Simulation summary

Formula	Space group	Functional	Result
In<sub>5</sub>Au<sub>4</sub>Sr<sub>2</sub>	Immm, orthorhombic	r2SCAN	unscreened plasma energy of free electrons 4.78 eV; least unscreened plasma energy over polarisations 4.55 eV; lowest plasmon 10.66 eV; plasmonic quality −ε1/ε2 at 633 nm 0.73; sunlight absorbed by an opaque piece 27 %; daylight through a 10 nm film 22 %
BaNa<sub>4</sub>Sb<sub>2</sub>	R-3m, rhombohedral	r2SCAN+rVV10 shifted to the HSE06 gap	calculated onset above band gap 0.07 eV; onset of direct absorption at 10 per μm 2.11 eV; direct absorption at 589 nm 9.3 per μm; efficiency of an ideal solar cell 0.5 μm thick by direct absorption 30.0 %